According to r²SCAN, ordered In₀.₂₅Al₀.₇₅As₀.₂₅Sb₀.₇₅ [R3m] (cell parameters taken from InAl₃PSb₃) has an average nearest-neighbor distance ⟨dNN⟩ of 2.595 Å and a mean As-site bond distance (CN = 4) of 2.590 Å. At the HSE level, Rb2BaSn2Te4 [C2/m] (on the lattice of Cs2BaSn2Te4) shows an average nearest-neighbor distance ⟨dNN⟩ of 3.184 Å and a mean Rb-site bond distance (CN = 14) of 4.287 Å. According to r²SCAN, Co₄Fe [R-3m] (cell parameters taken from IrCo₄) has an average nearest-neighbor distance ⟨dNN⟩ of 2.520 Å and a mean Fe-site bond distance (CN = 12) of 2.577 Å. According to r²SCAN, Ca₃PI₃ [Pm] (cell parameters taken from Cd₃PI₃) has an average nearest-neighbor distance ⟨dNN⟩ of 2.875 Å and a mean distance between the Ca site and its first-shell neighbors of 2.695 Å.